Crystal	Symmetry	System	Theory	Result
calcite LuBO3	R-3c	temperature: 300	DFT-r2SCAN	lattice thermal conductivity along c at 300 K by the Boltzmann equation in r2SCAN 9.46 W/(m K)
Cu2ZnSnO4	C2/m	(111) surface	DFT-r2SCAN	ionization energy 4.94 eV
rhombohedral Ag6Sn3Ge4Si3P12	R3	-	DFT-HSE06	calculated least direct gap 0.63 eV
tetragonal Mg3Pt2H2	I4/mmm	-	DFT-r2SCAN	magnetic moment 0.00 μB per atom
tetragonal Hf2(BO4)(PO4)	I-4m2	(100) surface plane	DFT-r2SCAN	ionization energy 7.05 eV
tetragonal Ru4AlGe3 (104)	P4/mmm	-	DFT-r2SCAN	surface energy 1.72 J/m²
orthorhombic Ba4RuH10	Cmmm	-	Meep, on r2SCAN with the gap of HSE06	wire-grid extinction ratio at 193 nm 28.8 dB; wire-grid transmittance at 193 nm 31 %
Bi2InO6	P42/mnm	-	r2SCAN+rVV10, from the optical spectrum	plasma energy of the free electrons 2.57 eV
orthorhombic CsGaOF2	Pbcm	-	DFT-HSE06	volume 20.5 Å³ per atom
orthorhombic Rb2Mg3Te4	C222	-	r2SCAN+rVV10	volume 35.2 Å³ per atom
monoclinic BeP2	P2_1/c	carriers: electrons	PBEsol, with HSE06's band energies	weighted electron mobility, the mobility times the density-of-states mass to the power 3/2 520 cm²/(V s); momentum relaxation time of electrons 120 fs; size of the Seebeck coefficient with 10¹⁸ electrons per cm³, by that model 440 μV/K; electrons' density-of-states mass on HSE06's bands 1.15 mₑ
rhombohedral HfSnCl6	R-3	-	the Bethe-Salpeter equation (on r2SCAN's bands)	binding energy of the lowest singlet exciton by the Bethe-Salpeter equation 0.513 eV; height of the first bright exciton above the lowest singlet 0.000 meV; separation of the lowest singlet from the first that isn't dark 0.000 meV; total oscillator strength of the first bright exciton 1.93 per nm³; best-polarised oscillator strength of the first bright exciton 5.8 per nm³; height of the lowest singlet exciton above the lowest triplet 263.9 meV